{"compound": "N-substituted 3C-SiC (F-43m) at a doping level of 1.8×10²¹ atoms/cm³ (3.7% of C lattice positions)", "system": "periodic array of neutral dopants, at the undoped r2SCAN lattice, no spin-orbit coupling", "method": "LAK on r2SCAN geometries", "remark": "the same calculation in HSE06 missed its lab check", "computed ΔEg on doping (host-like band edges) [eV]": -0.048}
{"compound": "In2O3 (cubic, Ia-3) with 4.17% Cl occupancy of the O sublattice (1.9×10²¹ cm⁻³)", "system": "periodic array of neutral dopants, at the undoped r2SCAN lattice, no spin-orbit coupling", "method": "r²SCAN", "remark": "the same calculation in HSE06 missed its lab check", "computed ΔEg on doping (host-like band edges) [eV]": 0.039}
{"compound": "3C-SiC (F-43m) with N on 1.56% of the C sites (7.6×10²⁰ cm⁻³)", "system": "periodic array of neutral dopants, at the undoped r2SCAN lattice, no spin-orbit coupling", "method": "LAK on r2SCAN geometries", "remark": "the same calculation in HSE06 missed its lab check", "computed ΔEg on doping (host-like band edges) [eV]": -0.031}
{"compound": "GaN (P63mc) at a doping level of 1.2×10²¹ cm⁻³ (2.78% substitution of N by S)", "system": "periodic array of neutral dopants, at the undoped r2SCAN lattice, no spin-orbit coupling", "method": "r²SCAN", "remark": "the same calculation in HSE06 missed its lab check", "computed ΔEg on doping (host-like band edges) [eV]": 0.025}
{"compound": "4H-SiC (P63mc) with In on 2.08% of the C sites (1.0×10²¹ cm⁻³)", "system": "periodic array of neutral dopants, site beside 4 Si (hexagonal), at the undoped r2SCAN lattice, site symmetry 3m, no spin-orbit coupling", "method": "r²SCAN", "remark": "not checked against measurements; another form is close in energy, and other methods may prefer it", "computed ΔEg on doping (host-like band edges) [eV]": 0.194}
{"compound": "Sn-doped InGaZnO4 (R3m, 6.25% of Ga sites, 7.7×10²⁰ cm⁻³)", "system": "crystal with Ga and Zn in separate layers, periodic array of neutral dopants, at the undoped r2SCAN lattice, no spin-orbit coupling", "method": "r²SCAN", "remark": "the same calculation in HSE06 missed its lab check", "computed ΔEg on doping (host-like band edges) [eV]": -0.095}
{"compound": "β-Ga2O3 (C2/m) with La on 8.33% of the Ga sites (3.2×10²¹ cm⁻³)", "system": "periodic array of neutral dopants, site beside 6 O, at the undoped r2SCAN lattice, no spin-orbit coupling", "method": "HSE06 on r2SCAN geometries", "remark": "this method missed its lab check; other states lie between the host-like edges", "computed ΔEg on doping (host-like band edges) [eV]": 0.369}
{"compound": "Cd-substituted InAs (F-43m, In-site dopant fraction 6.25%, dopant concentration 1.1×10²¹ cm⁻³)", "system": "periodic array of neutral dopants, at the undoped r2SCAN+rVV10 lattice, no spin-orbit coupling", "method": "TASK on r2SCAN geometries", "remark": "the same calculation in HSE06 missed its lab check", "computed ΔEg on doping (host-like band edges) [eV]": 0.018}
{"compound": "SiGe (F-43m) with P on 3.12% of the Ge sites (7.3×10²⁰ cm⁻³)", "system": "ordered alloy, periodic array of neutral dopants, at the undoped r2SCAN lattice, no spin-orbit coupling", "method": "TASK on r2SCAN geometries", "remark": "the same calculation in HSE06 missed its lab check", "computed ΔEg on doping (host-like band edges) [eV]": -0.029}
{"compound": "ZnO (P63mc) at a doping level of 1.2×10²¹ cm⁻³ (2.78% substitution of Zn by Al)", "system": "periodic array of neutral dopants, at the undoped r2SCAN lattice, no spin-orbit coupling", "method": "TASK on r2SCAN geometries", "remark": "the same calculation in HSE06 missed its lab check", "computed ΔEg on doping (host-like band edges) [eV]": -0.046}
{"compound": "InGaZnO4 (R3m) containing 1.4×10²¹ cm⁻³ of Si_Zn defects (11.1% of Zn sites)", "system": "crystal with Ga and Zn in separate layers, periodic array of neutral dopants, at the undoped r2SCAN lattice, no spin-orbit coupling", "method": "r²SCAN", "remark": "the same calculation in HSE06 missed its lab check", "computed ΔEg on doping (host-like band edges) [eV]": 0.022}
{"compound": "Ge-substituted GaAs (F-43m, As-site dopant fraction 6.25%, dopant concentration 1.4×10²¹ cm⁻³)", "system": "periodic array of neutral dopants, at the undoped r2SCAN lattice, no spin-orbit coupling", "method": "HSE06 on r2SCAN geometries", "remark": "this method missed its lab check", "computed ΔEg on doping (host-like band edges) [eV]": -0.076}